DFT results

1. GeN4Si2 in P2_1/m, neutral Ge vacancy (V_Ge), 28-site supercell: GGA-PBE M_tot per cell 4 Bohr magnetons, maximum local spin moment 0.643 Bohr magnetons
2. Br3F3In2Rb2 in R3m: PBEsol0 calculated band gap 3.82 eV
3. AsLiRh2(110) surface in Fm-3m, t_film = 6.2 Å: BLYP vacuum work function 3.46 eV
4. Al2AsIn2P3 in Cm: r²SCAN average distance between Al and its 4 nearest neighbours 2.400 Å
5. In4SSe3 in Cm, atomically thin sheet, layer count 2: PBEsol+D3 (remark: doubtful) EA 4.63 eV
6. Hf3N8Zr3 in Imm2, neutral Hf vacancy (V_Hf) (6-fold site), 28 atoms per supercell, pure elements as reference: BLYP (remark: doubtful: it includes the strain energy of another functional's geometry) ΔE_f 10.52 eV
7. HfO4Ti(010) surface in P2_12_12, t_film = 5.1 Å: HSEsol ionisation energy 7.87 eV
8. Al6MoTi(010) surface in C2/m, t_film = 3.8 Å: GGA-PBE ⟨d_NN⟩ 2.622 Å, film thickness (nucleus to nucleus) 1.959 Å, separation of the closest pair of atoms 2.567 Å